{"formula": "amorphous In-Ga-Zn oxide (In:Ga:Zn = 5:1:6)", "case": "Zn atom (neighbours O at 1.98, 1.99 and 2.04 Å; H at 1.72 Å; nearest metal Zn at 2.95 Å; 1.72 Å from the defect) at an O vacancy holding one H (charge 0; as H on metal; the missing O was bonded to 1 In, 1 Ga and 2 Zn; nearest metals Ga at 1.6 Å, In at 2.0 Å, Zn at 2.6 Å, Zn at 2.7 Å and Zn at 2.7 Å)", "xc": "LAK on r²SCAN geometries", "remark": "not checked against measurements; a learned potential made the glass; it may ionize in a larger cell; the isotropic part lacks core polarization; this form is never the stable one in HSE06", "isotropic ⁶⁷Zn hyperfine coupling [MHz]": 31.4, "principal ⁶⁷Zn hyperfine value (smallest in size) [MHz]": 28.9, "principal ⁶⁷Zn hyperfine value (middle in size) [MHz]": 29.2, "principal ⁶⁷Zn hyperfine value (largest in size) [MHz]": 36.1}
{"formula": "gallium zinc oxide (amorphous, 1 Ga per 2 Zn)", "case": "Zn atom (neighbours O at 1.88 and 1.93 Å; H at 1.74 Å; nearest metal Ga at 2.55 Å; 1.55 Å from the defect) at an O vacancy holding one H (charge 0; as H on metal; the missing O was bonded to 2 Ga and 1 Zn; nearest metals Zn at 1.6 Å, Ga at 1.9 Å, Ga at 2.1 Å, Zn at 3.1 Å and Zn at 3.5 Å)", "xc": "DFT (r2SCAN)", "remark": "not checked against measurements; a learned potential made the glass; the isotropic part lacks core polarization; this form is never the stable one in HSE06", "isotropic ⁶⁷Zn hyperfine coupling [MHz]": 49.2, "principal ⁶⁷Zn hyperfine value (smallest in size) [MHz]": 36.1, "principal ⁶⁷Zn hyperfine value (middle in size) [MHz]": 37.3, "principal ⁶⁷Zn hyperfine value (largest in size) [MHz]": 74.3}
{"formula": "amorphous multicomponent oxide with In, Ga and Zn cations in a mole ratio of 4:2:3", "case": "Zn atom (neighbours O at 1.89, 1.95, 2.03 and 2.06 Å; nearest metal Zn at 2.67 Å; 4.77 Å from the defect) at an O vacancy holding one H (charge 0; as H on metal; the missing O was bonded to 2 In and 1 Zn; nearest metals Zn at 1.8 Å, In at 1.8 Å, In at 3.3 Å, Ga at 3.5 Å and In at 3.5 Å)", "xc": "HSE06 on r²SCAN geometries", "remark": "not checked against measurements; a learned potential made the glass; it may ionize in a larger cell; the isotropic part lacks core polarization; this form is never the stable one in HSE06", "isotropic ⁶⁷Zn hyperfine coupling [MHz]": 1.0, "principal ⁶⁷Zn hyperfine value (smallest in size) [MHz]": 1.4, "principal ⁶⁷Zn hyperfine value (middle in size) [MHz]": -2.3, "principal ⁶⁷Zn hyperfine value (largest in size) [MHz]": 3.9}
{"formula": "amorphous multicomponent oxide with In, Ga and Zn cations in a mole ratio of 1:3:2", "case": "Zn atom (neighbours O at 1.90, 1.95 and 2.09 Å; nearest metal Zn at 2.82 Å; 1.38 Å from the defect) at an O vacancy with one H 3.6 Å away (charge 0; as H on metal; the missing O was bonded to 1 Ga and 3 Zn; the metals nearest to the vacant site are Zn at 1.4 Å, Ga at 1.8 Å, Ga at 3.2 Å, Zn at 3.4 Å and Ga at 3.6 Å)", "xc": "LAK on r²SCAN geometries", "remark": "not checked against measurements; a learned potential made the glass; the isotropic part lacks core polarization; this form is never the stable one in HSE06", "isotropic ⁶⁷Zn hyperfine coupling [MHz]": 136, "principal ⁶⁷Zn hyperfine value (smallest in size) [MHz]": 128, "principal ⁶⁷Zn hyperfine value (middle in size) [MHz]": 130, "principal ⁶⁷Zn hyperfine value (largest in size) [MHz]": 151}
{"formula": "amorphous In-Ga-Zn oxide (In:Ga:Zn = 2:1:3)", "case": "Zn atom (neighbours O at 1.94, 1.95, 1.97 and 2.06 Å; nearest metal In at 3.06 Å; 2.56 Å from the defect) at an O vacancy with one H 2.1 Å away (charge 0; as H on metal; the missing O was bonded to 2 In, 1 Ga and 1 Zn; the metals nearest to the vacant site are In at 1.7 Å, In at 1.8 Å, Ga at 2.5 Å, Zn at 2.6 Å and Zn at 3.2 Å)", "xc": "DFT (r2SCAN)", "remark": "not checked against measurements; a learned potential made the glass; the isotropic part lacks core polarization; this form is never the stable one in HSE06", "isotropic ⁶⁷Zn hyperfine coupling [MHz]": -8.3, "principal ⁶⁷Zn hyperfine value (smallest in size) [MHz]": -7.1, "principal ⁶⁷Zn hyperfine value (middle in size) [MHz]": -8.9, "principal ⁶⁷Zn hyperfine value (largest in size) [MHz]": -8.9}
{"formula": "gallium zinc oxide (amorphous, 1 Ga per 1 Zn)", "case": "Zn atom (neighbours O at 1.93, 1.99 and 2.06 Å; nearest metal Ga at 2.86 Å; 2.28 Å from the defect) with the most spin in its sphere at an O vacancy holding one H (charge 0; as H on metal; the missing O was bonded to 2 Ga and 1 Zn; nearest metals Ga at 1.7 Å, Ga at 1.9 Å, Zn at 2.3 Å, Zn at 3.0 Å and Zn at 3.3 Å)", "xc": "DFT (r2SCAN)", "remark": "not checked against measurements; a learned potential made the glass; it may ionize in a larger cell; the isotropic part lacks core polarization; this form is never the stable one in HSE06", "isotropic ⁶⁷Zn hyperfine coupling [MHz]": 353, "principal ⁶⁷Zn hyperfine value (smallest in size) [MHz]": 343, "principal ⁶⁷Zn hyperfine value (middle in size) [MHz]": 345, "principal ⁶⁷Zn hyperfine value (largest in size) [MHz]": 372}